Computed values

Experiment gives NaAlMo2O8 (monoclinic, C2/c) a density of 3.638 g/cm³ (theoretical density from crystal structure). Within r2SCAN, trigonal sodium aluminum molybdate in P-3m1 is found to have a density of 3.68 g/cm3, a ΔE vs. competing phases of 7 meV atom⁻¹ and a crystal binding energy relative to isolated atoms of 5.62 eV atom⁻¹. triclinic BiZn2VO6 in P-1 was studied in r2SCAN, where its magnetic moment equals 0.00 μ_B/atom. trigonal RbAu3Se2 in P-3m1 was studied in HSE06, where its ΔE_f equals -0.52 eV atom⁻¹. Within r2SCAN+rVV10, Cs2AgSbI6 in P-3m1 is found to have a mean atomic volume of 41.8 Å3/atom. KNiFeF6 in Pmmm (double counting: following, kelvin: 600) was studied in PBEsol+DMFT at 600 K, paramagnetic, where its paramagnetic DMFT band gap equals 6.4 eV, its largest screened local moment along one axis from paramagnetic DMFT equals 4.8 Bohr magnetons and its maximum DMFT instantaneous local moment √⟨m_z²⟩ equals 4.85 Bohr magnetons. hexagonal WNiSi in P-62m was studied in r2SCAN, where its ΔE_f equals -0.31 eV atom⁻¹. Within r2SCAN, monoclinic LiCaAgC4 in Cm is found to have a mean atomic volume of 14.3 Å3/atom. Within r2SCAN, monoclinic Ca2PtRhO6 in C2/m is found to have a magnetic moment of 0.00 μ_B/atom. Within r2SCAN+U, MoOF2 in P2/m is found to have a density of 3.96 g/cm3 and a ΔE vs. competing phases of 65 meV atom⁻¹. Within r2SCAN, monoclinic LaSnSb4 in P2_1/m is found to have a mean atomic volume of 31.7 Å3/atom. Within r2SCAN, tetragonal Ba5Sb3 in I4/mcm is found to have a ΔE_f of -1.16 eV atom⁻¹. Na5Y2Te4Cl3 in P3m1 was studied in r2SCAN, where its density equals 3.83 g/cm3, its ΔE vs. competing phases equals 33 meV atom⁻¹ and its crystal binding energy relative to isolated atoms equals 3.67 eV atom⁻¹. Within r2SCAN, triclinic NaMoF4 in P-1 is found to have a largest local moment of 1.17 Bohr magnetons, a magnetic polarization J of 0.00 T and an energy of the lowest non-ferromagnetic order relative to the ferromagnetic state of -154 meV per magnetic atom. Within r2SCAN, tetragonal Rb2K4O3 in I4/mmm is found to have a ΔE_f of -1.12 eV atom⁻¹. Within HSE06, trigonal lutetium oxyselenide in P-3m1 is found to have a calculated lowest direct bandgap of 3.11 eV. Within r2SCAN+U, rhombohedral SrCoF6 in R-3 is found to have a density of 3.94 g/cm3 and a ΔE vs. competing phases of 38 meV atom⁻¹. Measurements on P3N3Cl6 (Pnma) find a formation enthalpy of -194.1 kcal/mol (relative to white phosphorus). Within r2SCAN+D4, P5N5Cl10 in P1 is found to have a ΔE_f of -0.76 eV atom⁻¹. Within HSE06, rhombohedral Sr2Bi2Sn3I10 in R-3m is found to have a calculated lowest direct bandgap of 0.45 eV. Within PBE, NaAuS in P42/ncm is found to have a mean atomic volume of 24.0 Å3/atom. RhPtBi3Sb in Cm was studied in r2SCAN, where its G-modulus equals 15 GPa and its Young's modulus E equals 39 GPa. Within HSE06, cubic CsKZrF6 in F-43m is found to have a calculated lowest direct bandgap of 9.30 eV. Measurements on NaSbS2 (β, NaCl type, high-temperature modification, Fm-3m) find a density of 3.54 g/cm³ (directly measured, not X-ray density). orthorhombic sodium antimony disulfide in Fdd2 was studied in r2SCAN+rVV10, where its density equals 3.76 g/cm3, its ΔE vs. competing phases equals 17 meV atom⁻¹ and its crystal binding energy relative to isolated atoms equals 3.32 eV atom⁻¹. Within HSE06+D3, orthorhombic Rb2NbClF6 in Fmm2 is found to have a calculated band gap of 5.01 eV. In experiments on CdBr2 (R-3m), the band gap is 4.5 eV. CdBr2 in P63mc was studied in HSE06, where its calculated band gap equals 4.06 eV.